Computed values

| Formula | Space group | Method | Result |
|---|---|---|---|
| SrTeO3 | P2_1/c, monoclinic | r2SCAN shifted to the HSE06 gap | index of refraction at 589 nm along a principal axis tilted 13° from a 1.85; nb(589 nm) 1.94; refractive index at 23° from [001] at a wavelength of 589 nm 1.99 |
| (NH4)2CdNi(SCN)6 | P21/c | r2SCAN+rVV10 | electron effective mass mn* (density of states) 16 m_0; NC (300 K) 1.7e+21 cm^-3; energy separation to the next conduction band of the same spin 0.00 eV; ΔE from CBM to opposite-spin CBM 0.37 eV; hole effective mass 2.9 m_0; valence-band density-of-states effective mass 1.9 m_0 |